Computed values

With DFT (PBEsol), we obtain for the W vacancy at the ⟨100⟩ edge dislocation in cubic W [#229] (b = ⟨100⟩, ξ ∥ ⟨011⟩, (011) glide plane, defect repeated periodically every 8.9 Å along the line) a distance of its best site from the core's centre of 1.6 Å and an excess Voronoi volume of its best site in the clean core of -5.7 %.